V_Ga near the interface of SiO2 on the polar faces of GaN, 0.6 Å into the GaN from interface 1, the Ga face, (0001), of GaN against SiO2, at a site bonded to 3 N + 1 O by TASK (remark: one site in one model; a metastable level in HSE06; a nearby site is lower; a lower state of another sort isn't counted; includes a wider rearrangement of the stack; the same calculation in HSE06 missed its lab check) => E(-1/-2) − E_V, with E_V of GaN 1.46 eV
a Ga vacancy near the interface of pseudomorphic Al0.25Ga0.75N on GaN(0001), 4.2 Å into the Al0.25Ga0.75N from interface 1, the Ga face, (0001), of GaN against Al0.25Ga0.75N, at a site bonded to 4 N by TASK (remark: one site in one model; a metastable level in HSE06; a broken-symmetry spin state; the same calculation in HSE06 missed its lab check) => E(+1/0) − E_V, with E_V of GaN 0.02 eV
C_N defect near the Al2O3-on-GaN(0001) interface, 6.1 Å into the GaN from interface 2, the N face, (000-1), of GaN against Al2O3 by r2SCAN (remark: one site in one model; one charge is only metastable; the same calculation in HSE06 missed its lab check) => E(+1/0) − E_V, with E_V of GaN -0.17 eV
near-interface N vacancy complexed with 2 F atoms for Si3N4 on the polar faces of GaN, 1.4 Å into the GaN from interface 1, the Ga face, (0001), of GaN against Si3N4 by TASK (remark: one site in one model; the defect moves or rebonds away from this site; the same calculation in HSE06 missed its lab check) => E(+1/-1) − E_V, with E_V of GaN 2.78 eV